formula & symmetry & system & theory & result \\
\hline
In32CP31 (311) & P-43m & - & r²SCAN+rVV10 & specific surface energy 1.03 J/m² \\
In6Cu6Y (011) & Immm & - & r²SCAN & specific surface energy 1.04 J/m² \\
Rh2BaB2 & I4/mmm & - & r²SCANh & E_f -0.65 eV atom⁻¹ \\
AlB2-type tantalum diboride & P6/mmm & - & r²SCAN+rVV10 & net magnetic moment μ 0.00 μ_B/atom \\
magnesium hexafluorozirconate & Fm-3m & gap: HSE06, wavelength: 589, thickness: 500 & an independent-particle absorption spectrum (r²SCAN, shifted to HSE06's gap) & theoretical absorption onset relative to the band gap 0.03 eV; n(589 nm) 1.41; 589 nm birefringence 0.000 \\
CuK2Cl5 & Pnma & - & r²SCAN+rVV10 & E_f -1.47 eV atom⁻¹ \\
stannite-type CdCu2SiTe4 & - & - & r²SCAN+rVV10, harmonic & frequency of the lowest-lying optic mode at the Brillouin-zone centre (r²SCAN, imaginary taken as negative) 42 cm-1; highest Γ-point phonon frequency without LO-TO splitting (r2SCAN) 356 cm-1; lowest cell-doubling phonon frequency (r2SCAN, negative if imaginary) 36 cm-1; frequency of the most unstable phonon mode from r2SCAN (negative, or 0 if all modes are stable) 0 cm-1; max. phonon freq. (r2SCAN) 363 cm-1; ⟨ω_ph⟩ (r2SCAN) 141 cm-1 \\
Tl3GeTe3 & P-1 & - & HSE06 & theoretical smallest direct band-gap energy E_g,dir 1.24 eV \\
zincblende Ge0.5Si0.5 & - & - & HSE06 & E_f 0.02 eV atom⁻¹ \\
bismuth disulfide & C2/m & germanium atom occupying a sulfur lattice site (Ge_S) & the study of a defect (r²SCAN+rVV10, against HSE06's band edges) & E_f(defect) at E_F = (E_V + E_C)/2 for the most favorable chemical potentials 2.48 eV \\
CsIn3O5 & Pnma & (101) surface & the study of adsorption in HSE06+D4 (starting from r²SCAN's structures) & E_ads of CO (HSE06+D4) -0.30 eV \\
Sr2Rh3Zn & R-3m & - & r²SCAN+rVV10 & volume per atom 18.8 A^3/atom \\
In3ScS6 & R3 & - & HSE06 & E_f -1.00 eV atom⁻¹ \\
β-silicon triboride & - & iron atom occupying a silicon lattice site (Fe_Si) & the study of a defect in HSE06 (with r²SCAN's lattice and size correction) & donor ionisation energy E_C − E_D calculated with HSE06 1.80 eV; HSE06 depth of the defect's deepest level from the nearer band edge 0.97 eV \\
LaTlLiTe4 & P4/nmm & - & r²SCAN+rVV10 & volume per atom 30.7 A^3/atom \\
Cr3Si-type AlMo3 (210) & - & - & r²SCAN & specific surface energy 3.03 J/m² \\